Q: What does PET-OMat-S (machine-learned potential) give for LuInGa2O6 (lutetium indium gallium oxide) (space group P-3m1, trigonal) (-3% biaxial strain in the (0001) plane)?
A: The lowest optical phonon at the zone centre (negative if imaginary) is 74.15 cm⁻¹.

Task: estimate the PET-OMat-S (machine-learned potential) result for TiMoN2 (space group P-3m1).
Answer: lowest optical phonon at the zone centre (negative if imaginary) 191.6 cm⁻¹

Q: What does GGA-PBEsol give for ordered Hg0.5Zn0.5Se0.5Te0.5 (space group P3m1, trigonal) (on the lattice of CdZnSeTe)?
A: The lowest optical phonon at the zone centre (negative if imaginary) is 23.75 cm⁻¹.

Q: What does SevenNet-l3i5 (machine-learned potential) give for KGe3P3 (space group Pmc2_1, orthorhombic)?
A: The lowest optical phonon at the zone centre (negative if imaginary) is 35.35 cm⁻¹.

Q: What does GGA-PBE give for ordered PbZr0.5Ti0.5O3 (space group Pmm2, orthorhombic)?
A: The lowest optical phonon at the zone centre (negative if imaginary) is 45.20 cm⁻¹.

Q: What does GGA-PBEsol give for In3P2Sb (space group I-4m2) (at 1.5 GPa)?
A: The lowest optical phonon at the zone centre (negative if imaginary) is 35.61 cm⁻¹.

Task: estimate the GGA-PBEsol result for Pb2SnTiO6 (space group P4/mmm).
Answer: lowest optical phonon at the zone centre (negative if imaginary) -169.0 cm⁻¹

Task: estimate the GGA-PBEsol result for ordered Sn0.25Ge0.75 (space group P6_3mc, hexagonal) (-1% biaxial strain in the (0001) plane).
Answer: lowest optical phonon at the zone centre (negative if imaginary) 37.29 cm⁻¹